| crystal | space group | system | functional | remark | result |
|---|---|---|---|---|---|
| β-silicon nitride | P6₃/m | interstitial Pt atom (Ptᵢ), spin state with total moment 1 μB for defect charge +1 and 0 μB for defect charge 0 | DD-r2SCAN | such values missed their lab check | E_rel (q = +1, from the q = 0 geometry) 1.13 eV; E_rel (q = 0, from the q = +1 geometry) 1.43 eV |
| alpha-quartz silicon dioxide | - | P incorporated on the O sublattice (P_O), spin state with total moment 1 μB for defect charge 0 and 0 μB for defect charge -1 | DD-r2SCAN | such values missed their lab check | E_rel (q = 0, from the q = -1 geometry) 1.03 eV; mean number of phonons emitted (Huang–Rhys factor) on relaxing in charge state 0 from the charge -1 geometry 19; effective phonon frequency ħΩ for charge state 0 in the 0/-1 configuration coordinate diagram 44 meV; E_rel (q = -1, from the q = 0 geometry) 1.03 eV; mean number of phonons emitted (Huang–Rhys factor) on relaxing in charge state -1 from the charge 0 geometry 18; effective phonon frequency ħΩ for charge state -1 in the 0/-1 configuration coordinate diagram 45 meV |
| m-hafnium dioxide | - | Bi incorporated on the Hf sublattice (Bi_Hf), spin state with total moment 1 μB for defect charge 0 and 0 μB for defect charge -1 | hybrid DFT (HSE06) | one charge is never the lowest (negative U); such values missed their lab check | E_rel (q = 0, from the q = -1 geometry) 0.88 eV; mean number of phonons emitted (Huang–Rhys factor) on relaxing in charge state 0 from the charge -1 geometry 15; effective phonon frequency ħΩ for charge state 0 in the 0/-1 configuration coordinate diagram 51 meV; E_rel (q = -1, from the q = 0 geometry) 0.96 eV; mean number of phonons emitted (Huang–Rhys factor) on relaxing in charge state -1 from the charge 0 geometry 17; effective phonon frequency ħΩ for charge state -1 in the 0/-1 configuration coordinate diagram 52 meV |
| c-silicon | - | vacancy–O defect pair (V_Si–Oᵢ), spin state with total moment 1 μB for defect charge +1 and 0 μB for defect charge 0 | hybrid DFT (HSE06) | a lower electronic state was found; from an extrapolated curve; such values missed their lab check | E_rel (q = +1, from the q = 0 geometry) 0.66 eV |
| wurtzite GaN | P63mc | interstitial W, net spin 2 μB at charge +2 and 1 μB at charge +1, in a metastable form at charge +1 | HISS | such values missed their lab check | E_rel (q = +2, from the q = +1 geometry) 0.65 eV; mean number of phonons emitted (Huang–Rhys factor) on relaxing in charge state +2 from the charge +1 geometry 19; effective phonon frequency ħΩ for charge state +2 in the +2/+1 configuration coordinate diagram 29 meV; E_rel (q = +1, from the q = +2 geometry) 0.61 eV; mean number of phonons emitted (Huang–Rhys factor) on relaxing in charge state +1 from the charge +2 geometry 18; effective phonon frequency ħΩ for charge state +1 in the +2/+1 configuration coordinate diagram 28 meV |
| InGaZnO₄ (IGZO) | P2/m | Cr incorporated on the Ga sublattice (Cr_Ga), cation-ordered structure, total magnetic moment 2 μB for q = +1 and 3 μB for q = 0 | DFT (r2SCAN) | such values missed their lab check | E_rel (q = +1, from the q = 0 geometry) 1.12 eV; mean number of phonons emitted (Huang–Rhys factor) on relaxing in charge state +1 from the charge 0 geometry 31; effective phonon frequency ħΩ for charge state +1 in the +1/0 configuration coordinate diagram 32 meV; effective phonon frequency ħΩ for charge state 0 in the +1/0 configuration coordinate diagram 30 meV |
| wurtzite AlN | P63mc | N on Al's site, net spin 0 μB at charge +2 and 1 μB at charge +1 | DFT (r2SCAN) | such values missed their lab check | E_rel (q = +2, from the q = +1 geometry) 0.73 eV; mean number of phonons emitted (Huang–Rhys factor) on relaxing in charge state +2 from the charge +1 geometry 13; effective phonon frequency ħΩ for charge state +2 in the +2/+1 configuration coordinate diagram 49 meV; E_rel (q = +1, from the q = +2 geometry) 2.27 eV; mean number of phonons emitted (Huang–Rhys factor) on relaxing in charge state +1 from the charge +2 geometry 51; effective phonon frequency ħΩ for charge state +1 in the +2/+1 configuration coordinate diagram 42 meV |
| 4H-silicon carbide | P6₃mc | F incorporated on the C sublattice (F_C), quasi-cubic C site, spin moment 1 μB in charge state +2 and 0 μB in charge state +1 | DD-r2SCAN | one charge is never the lowest (negative U); such values missed their lab check | E_rel (q = +2, from the q = +1 geometry) 1.05 eV; mean number of phonons emitted (Huang–Rhys factor) on relaxing in charge state +2 from the charge +1 geometry 34; effective phonon frequency ħΩ for charge state +2 in the +2/+1 configuration coordinate diagram 29 meV; E_rel (q = +1, from the q = +2 geometry) 0.72 eV; mean number of phonons emitted (Huang–Rhys factor) on relaxing in charge state +1 from the charge +2 geometry 20; effective phonon frequency ħΩ for charge state +1 in the +2/+1 configuration coordinate diagram 34 meV |